Calculated properties

[r²SCAN on r²SCAN+rVV10 geometries] a-Al2O3 (7.2 OH/nm²), surface Al atom (bonded to 5 O, and to F of the adsorbate; 1.9 Å below the adsorbate-free surface's top heavy atom) beside intact adsorbed HfF4, areal coverage of 0.90 per square nanometer (remark: one small patch, and a learned potential made the glass; the surface is metastable, as it has a lower form; a bond of the surface opens): atoms-in-molecules (AIM) charge on Al in the ground state = 2.52 e, Bader charge of Al with the core hole (hole charge included) = 2.99 e